[r2SCAN] LaNiZn (P-62m): theoretical band-gap energy = 0.0 eV